## bare Co(0001), ordered monolayer of the phosphonic acid C8H19O3P (R-PO(OH)2 → RPO3H* + ½ H2, R = octyl), 3.17 molecules per nm², 1 per cell
rev-vdW-DF2 results
remark: not checked against measurements; uncertain by about 0.2 μB
adsorption-induced change in the spin magnetic moment of the ferromagnetic slab: 0.1 μB per molecule